- a free-standing (111) film of 5 cation layers cut from polar orthorhombic (Pca21) Hf0.5Zr0.5O2, polar axis c, Hf and Zr in alternate planes, with 2 × (F⁻ added on the positive face and O replaced by F on the negative face) per 45 Å² cell: r2SCAN+rVV10 (remark: not checked against measurements; it may have no barrier to the lower form; only metastable) mean bond length of F bound to 2 cations (at the polarization's positive face) 2.16 Å, mean Bader charge of F bound to 2 cations (at the polarization's positive face) -0.78 e, mean bond length of O bound to 3 cations (at the polarization's positive face) 2.16 Å, mean Bader charge of O bound to 3 cations (at the polarization's positive face) -1.33 e, mean bond length of O bound to 4 cations (at the polarization's positive face) 2.18 Å, mean Bader charge of O bound to 4 cations (at the polarization's positive face) -1.33 e
- a free-standing (001) film of 2 cation layers cut from tetragonal (P42/nmc) HfO2, indexed on a 3.6 × 3.6 × 5.2 Å cell, with 2 × (O replaced by 2 F) on each face per 25 Å² cell: r2SCAN+rVV10 (remark: not checked against measurements; the film left that phase as it relaxed, and what it became depends on the search) mean bond length of F bound to 2 cations (at the surface) 2.09 Å, mean Bader charge of F bound to 2 cations (at the surface) -0.73 e, mean bond length of O bound to 3 cations (at the surface) 2.08 Å, mean Bader charge of O bound to 3 cations (at the surface) -1.31 e
- polar o-phase (Pca21) ZrO$_{2}$ (111) film with 5 layers of metal ions and vacuum on both sides, polar c axis, F⁻ adsorption on the positive face and F-for-O substitution on the negative face, 2 of each per 46 Å² surface cell: r2SCAN+rVV10 (remark: not checked against measurements) mean bond length of F bound to 2 cations (at the polarization's positive face) 2.17 Å, mean Bader charge of F bound to 2 cations (at the polarization's positive face) -0.79 e, mean bond length of O bound to 3 cations (at the polarization's positive face) 2.16 Å, mean Bader charge of O bound to 3 cations (at the polarization's positive face) -1.33 e, mean bond length of O bound to 4 cations (at the polarization's positive face) 2.19 Å, mean Bader charge of O bound to 4 cations (at the polarization's positive face) -1.34 e